Q: What does r2SCAN give for neutral antisite Ti on the Nb sublattice (next to 4 Nb and 10 Ti) in Ti5Nb5Mo2 (space group C2/m) (36-site supercell, all Δμ = 0 relative to the elemental phases)?
A: The formation energy is 0.12 eV.

Task: estimate the PBEsol result for the neutral Sc vacancy (site 2 of 2) in Sc3Ga2Al3P8 (space group Cmm2) (32-site supercell, all Δμ = 0 relative to the elemental phases) (remark: doubtful: the cell, or its vacuum, may be too small for this result).
Answer: formation energy 4.40 eV

Q: What does r2SCAN give for neutral antisite Ti on the Al sublattice in Ti2FePt2CuAl2 (space group P-4m2) (32-site supercell, all Δμ = 0 relative to the elemental phases)?
A: The formation energy is 0.94 eV.

Q: What does WC give for neutral antisite Zr on the Sr sublattice in SrZrN2 (space group R-3m) (52-site supercell, all Δμ = 0 relative to the elemental phases) (remark: doubtful: it includes the strain energy of another functional's geometry)?
A: The formation energy is -1.16 eV.

Q: What does PBEsol give for the neutral As vacancy (site 2 of 2) in MnHfAs2O8 (space group I-4m2) (36-site supercell, all Δμ = 0 relative to the elemental phases) (remark: not the ground state)?
A: The formation energy is 5.94 eV.

Q: What does PET-OMat-S (machine-learned potential) give for a neutral Ga vacancy (site 1 of 3) in La2IrAu3Ga4 (space group P-4m2) (30-atom cell, from the pure elements)?
A: The formation energy is 1.19 eV.

Task: estimate the r2SCAN result for neutral antisite Co on the Al sublattice (site 1 of 5) in Mo2CoAl9 (space group P1) (36-site supercell, all Δμ = 0 relative to the elemental phases).
Answer: formation energy 0.09 eV

Q: What does SCAN+rVV10 give for the neutral Se vacancy (site 2 of 4) in Sn2PtS2Se4 (space group P3m1) (36-site supercell, all Δμ = 0 relative to the elemental phases) (remark: doubtful: it includes the strain energy of another functional's geometry)?
A: The formation energy is 1.40 eV.

Q: What does r²SCAN+SOC give for a neutral Pb vacancy (site 2 of 3) in Pb3CdSn3Te7 (space group P1) (28-atom cell, from the pure elements) (remark: doubtful: it includes the strain energy of another functional's geometry)?
A: The formation energy is 1.08 eV.

Q: What does HSE06 give for the neutral Y vacancy in Y2VIr3 (space group R-3m) (24-site supercell, all Δμ = 0 relative to the elemental phases) (remark: doubtful: it includes the strain energy of another functional's geometry)?
A: The formation energy is 3.80 eV.

Q: What does HSE06 give for a neutral In self-interstitial in In3PAs2 (space group Cm) (36-site supercell, all Δμ = 0 relative to the elemental phases) (remark: doubtful: it includes the strain energy of another functional's geometry)?
A: The formation energy is 2.78 eV.

Q: What does r²SCAN+D3(BJ)-ATM give for a neutral Au vacancy in Sr2AuBiO6 (space group C2/m) (50-atom cell, from the pure elements)?
A: The formation energy is 5.39 eV.

Q: What does WC give for the neutral Ga vacancy (next to 2 Ga and 10 V) in V5Ga3 (space group I-4m2) (32-site supercell, μ_V at the V-rich limit) (remark: doubtful: it includes the strain energy of another functional's geometry)?
A: The formation energy is 2.48 eV.

Q: What does HSE06+D3(BJ) give for neutral antisite Pt on the Zr sublattice in Zr2PtS6 (space group P-3m1) (36-site supercell, all Δμ = 0 relative to the elemental phases) (remark: doubtful: it includes the strain energy of another functional's geometry)?
A: The formation energy is 5.18 eV.

Task: estimate the PBEsol result for the neutral I vacancy (3-fold site) in RbBeI3 (space group C2/m) (30-site supercell, all Δμ = 0 relative to the elemental phases).
Answer: formation energy 3.02 eV

Task: estimate the optB88-vdW result for the neutral La vacancy in LaPd6Bi (space group P4/mmm) (32-site supercell, all Δμ = 0 relative to the elemental phases) (remark: doubtful: it includes the strain energy of another functional's geometry).
Answer: formation energy 4.35 eV

Task: estimate the TM result for neutral antisite Te on the Re sublattice in HfRe3S4Te4 (space group R3m) (24-site supercell, all Δμ = 0 relative to the elemental phases) (remark: doubtful: it includes the strain energy of another functional's geometry).
Answer: formation energy 2.92 eV

Task: estimate the HSE06 result for the neutral P vacancy in Y4AsPSe2 (space group P2/m) (32-site supercell, all Δμ = 0 relative to the elemental phases) (remark: doubtful: it includes the strain energy of another functional's geometry).
Answer: formation energy 4.50 eV

Task: estimate the AM05 result for neutral antisite K on the Rb sublattice in RbKTl2Cl4 (space group P2/m) (32-site supercell, all Δμ = 0 relative to the elemental phases) (remark: doubtful: it includes the strain energy of another functional's geometry).
Answer: formation energy 0.07 eV

Task: estimate the LDA result for a neutral Te vacancy (site 7 of 9) in BiIn2Sb3Te9 (space group P1) (30-atom cell, from the pure elements) (remark: doubtful: it includes the strain energy of another functional's geometry).
Answer: formation energy 1.30 eV

Q: What does PBEsol give for a neutral Si interstitial in SnSi9 (space group I-4) (30-atom cell, Sn-rich)?
A: The formation energy is 3.10 eV.

Task: estimate the HSE06 result for neutral antisite Ga on the Al sublattice (next to 4 N) in Ga4Al2N5P (space group Cm) (36-site supercell, all Δμ = 0 relative to the elemental phases) (remark: doubtful: it includes the strain energy of another functional's geometry).
Answer: formation energy 1.65 eV

Q: What does PBEsol give for a neutral Cu interstitial in In5N2PAs2 (space group Cm) (30-site supercell, all Δμ = 0 relative to the elemental phases)?
A: The formation energy is 0.61 eV.

Q: What does r²SCAN+SOC give for a neutral Pd vacancy in Sr2PdAg3Sb4 (space group P-4m2) (40-atom cell, from the pure elements) (remark: doubtful: it includes the strain energy of another functional's geometry)?
A: The formation energy is 0.96 eV.

Task: estimate the MACE-MPA-0 (machine-learned potential) result for a neutral Y vacancy (site 3 of 3) in MgY5Sc4 (space group P4/mmm) (40-atom cell, from the pure elements).
Answer: formation energy 1.71 eV

Task: estimate the PET-OMat-S (machine-learned potential) result for the neutral Ti vacancy (next to 1 Ir, 4 Rh and 9 Ti) in Ti4IrRh (space group P4/mmm) (24-site supercell, all Δμ = 0 relative to the elemental phases).
Answer: formation energy 2.85 eV

Q: What does PBEsol give for the neutral As vacancy (site 6 of 8) in GaAl3As4 (space group R3m) (48-site supercell, all Δμ = 0 relative to the elemental phases)?
A: The formation energy is 3.84 eV.

Task: estimate the HSE06 result for a neutral O interstitial in CaZrTi2O7 (space group C2) (33-atom cell, from the pure elements).
Answer: formation energy 0.90 eV

Task: estimate the r2SCAN result for neutral antisite Ni on the Sn sublattice (next to 7 Ni) in Ni7Sn8 (space group P2/m) (30-site supercell, μ_Ni at the Ni-rich limit).
Answer: formation energy 1.26 eV

Q: What does MACE-MPA-0 (machine-learned potential) give for neutral antisite Sb on the In sublattice in Ni6In2SnSb (space group P-6m2) (30-site supercell, all Δμ = 0 relative to the elemental phases)?
A: The formation energy is -0.43 eV.

Task: estimate the r2SCAN result for a neutral As vacancy (next to 2 B) in In2B2PAs3 (space group Cm) (32-atom cell, from the pure elements).
Answer: formation energy 0.75 eV

Task: estimate the r²SCAN+rVV10 result for the neutral C vacancy (9-fold site) in ZrCoC (space group P-62m) (27-site supercell, all Δμ = 0 relative to the elemental phases) (remark: doubtful: it includes the strain energy of another functional's geometry).
Answer: formation energy 2.18 eV